DFT results

When a silicon dangling bond back-bonded to three N atoms with an F atom added, near the interface of Si3N4 on GaN(1-100) (distance from interface 1 into the amorphous Si3N4: 4.5 Å) is calculated with HSE (remark: one site in one model), the M_tot (spin) for charge state 0 is 0.00 μ_B, the F–Si bond length, the shortest bond of the F atom, in charge state 0 is 1.579 Å and the atomic charge of F in the intrinsic atomic orbital basis, charge state 0 is -0.52 e.
When the initial complex formed between RhCl3 and HBr in the gas phase before protolytic cleavage to RhBrCl2 and HCl (singlet state) is calculated with ωB97X-D3(BJ) (remark: a ground state's spin is unsure), the ΔS(298 K, 1 bar) relative to separated reactants is -123.2 J/(mol K).
When interstitial P in zinc-blende InP in F-43m (net spin 0 μB at charge +3 and 1 μB at charge +2) is calculated with HISS + one-dimensional multiphonon theory with HSE06 coupling (remark: one charge is never the lowest (negative U); one vibration describes it poorly; such values missed their lab check badly, and real capture can be far faster), the direct multiphonon hole capture cross-section at room temperature, charge state +2 is 1.8e-17 cm².
We ran transition-state theory on RPBE with r²SCAN+rVV10's prefactor on an isolated Ge adatom on Cu(110) (remark: the same calculation in r2SCAN+rVV10 missed its lab check on barriers) and found that its per-path rate constant for hopping in the lowest-barrier direction at 25 °C is 6.6e+07 s⁻¹, its per-path rate constant for hopping in the lowest-barrier direction at 100 °C is 5.5e+08 s⁻¹, its per-path rate constant for hopping in the lowest-barrier direction at 250 °C is 6.1e+09 s⁻¹ and its per-path rate constant for hopping in the lowest-barrier direction at 400 °C is 2.3e+10 s⁻¹.
When Zn(C2H5)F* on Pt(111) is calculated with rev-vdW-DF2, the shortest Zn–Pt bond length between adsorbate and surface is 2.66 Å, the shortest F–Pt bond length between adsorbate and surface is 2.17 Å, the zinc–carbon bond length in the adsorbate is 1.98 Å, the longest C-H bond length in the adsorbate is 1.11 Å, the d(C–C) in the adsorbate is 1.52 Å and the zinc–fluorine bond length in the adsorbate is 1.96 Å.
We ran ωB97M-V/SMD//B3LYP-D4 on the Si(NH2)2(OH)-NH2 + 2 HF reaction in water (Si–N cleavage, silicon nitride cluster model) (associative mechanism, 3 additional explicit waters, preformed etchant complex at 1 mol/L) (remark: this method missed its lab check) and found that its product complex (PC) electronic energy relative to infinitely separated reactants is -205.9 kJ/mol.
We ran DD-r²SCAN on Ca on Ga's site next to P on N's site in wurtzite GaN in P63mc (net spin 1 μB at charge +2 and 0 μB at charge +1, in a metastable form at charge +1) (remark: it has rearranged away from the named sites; one charge is never the lowest (negative U); such barriers missed their lab check, and real ones can be far lower) and found that its classical barrier for electron capture at charge state +2 (configuration-coordinate diagram) is 1.32 eV, its Marcus barrier for electron capture in charge state +2 is 1.26 eV and its nonradiative hole capture barrier in the Marcus approximation, charge state +1 before capture is 0.02 eV.
When interstitial He in HfN in Fm-3m (under 1 bar of He, if no compound forms) is calculated with PBEsol on rescaled r²SCAN geometries (remark: not checked against measurements), the log₁₀ solubility of He (He/host atomic ratio) at 100 °C is -65.5, the log₁₀ solubility of He (He/host atomic ratio) at 400 °C is -39.3 and the log₁₀ solubility of He (He/host atomic ratio) at 800 °C is -27.1.